Simulation summary

interstitial Cu at the Σ13 (510)[001] symmetric tilt grain boundary in diamond-cubic Si, most stable site, charge 0, one solute atom per 1.51 nm²
functional: r2SCAN
smallest Cu-Si spacing around the Cu solute: 2.30 Å
net Bader charge of the Cu solute: -0.11 e
Voronoi polyhedral volume of the Cu solute atom: 18.5 Å^3

Cu substituting for Si at the (211) twin boundary in C11b MoSi2, most stable site, one solute atom per 0.85 nm²
functional: r2SCAN
smallest Cu-Si spacing around the Cu solute: 2.41 Å
smallest Cu-Mo spacing around the Cu solute: 2.74 Å
net Bader charge of the Cu solute: -0.03 e
Voronoi polyhedral volume of the Cu solute atom: 15.1 Å^3